Crystal  Symmetry  System  Method  Remark  Result
Mg3S2Te  Cm  -  DFT (LDA)  -  orientationally averaged effective hole mass (harmonic average) 0.558 m0
Al2CoFe  P4/mmm  Hg(Al) center, +2.25% equibiaxial strain parallel to (001), Hg doping level 12.5%  DFT-PBEsol  -  a-axis length 2.894 angstrom; c 5.706 angstrom; ⟨d_NN⟩ (dopant site, 14-fold coordination) 2.696 angstrom; change in average atomic volume 2.347 %
Ir4YSr  F-43m  Ba(Sr) center, on 1 of 4 sublattice sites  DFT (r2SCAN)  -  a-axis length 7.635 angstrom; ⟨d_NN⟩ (dopant site, 16-fold coordination) 3.236 angstrom; change in average atomic volume 0.867 %
P2WO8  C2/m  As substituting for P (site 1 of 2), 12.5% As  r²SCAN+rVV10  -  a-axis length 15.36 angstrom; b-axis lattice constant 5.162 angstrom; c 6.950 angstrom; ⟨d_NN⟩ (dopant site, 4-fold coordination) 1.687 angstrom; change in average atomic volume 0.820 %
IrMnCaO4  P2/m  -  DFT (r2SCAN)  -  DOS near E_F (about ±0.4 eV) 0.155 states/eV per atom; spin polarisation near the Fermi level 69.80 %; largest atomic spin magnetic moment 3.465 Bohr magnetons
IrPS3Se  C2/m  sheet, 1 ML  TASK  -  conduction band minimum below the vacuum level 3.9 eV
FeCo  P-6m2  Al(Fe) center, on 1 of 18 sublattice sites  DFT (r2SCAN)  -  a-axis length 2.483 angstrom; c 4.296 angstrom; ⟨d_NN⟩ (dopant site, 12-fold coordination) 2.529 angstrom; change in average atomic volume 0.856 %
WTiO5  Pmm2  -  TM  doubtful: it includes the strain energy of another functional's geometry  formation energy -2.4 eV per atom